Task: estimate the r²SCAN result for HfTaAlC (space group P63mc).
Answer: theoretical E_gap 0.00 eV

Q: What does GGA-PBE give for rhombohedral ZnSrS2 (space group R-3m, rhombohedral)?
A: The ρ_calc is 4.135 g cm⁻³, the average nearest-neighbor distance is 2.728 Å, the a-axis lattice constant is 3.975 Å, the unit-cell parameter c is 19.12 Å and the ⟨d⟩ from the Sr site to its 6 NNs is 2.950 Å.